When SiH3(NMe2) adsorbed on bare Ru(10-10) (coverage 1.09 per nm², reacted: split into SiC2H6N (on Ru) and 3 × H (on Ru), 3 Si-H bonds opened) is calculated with vdW-DF2, the shortest bond from adsorbate Si to surface Ru is 2.49 Å.